MS-B86bl predicts that the (100) surface plane of MgTiZn (space group P4/nmm, #129) (7.9 Å thick film) has a computed electronic band gap of 0.00 eV.

r²SCAN predicts that B4As3P (space group P63mc) has a computed electronic band gap of 1.19 eV.